Calculated properties

With r²SCAN+rVV10//rev-vdW-DF2, we obtain for the reaction SiH2I2* → SiHI2* + H* on Si-terminated MnP-type RhSi(011) (axes b < a < c) precovered with 8.8 Cl per nm² (1.58 nm² cell) (remark: the same calculation in rev-vdW-DF2 missed its lab check on clean surfaces' barriers; no saddle, and the path may rise further) an activation energy along the proposed path, from the adsorbed reactant of 0.58 eV and a proposed-path peak energy vs. separately adsorbed products of 1.58 eV.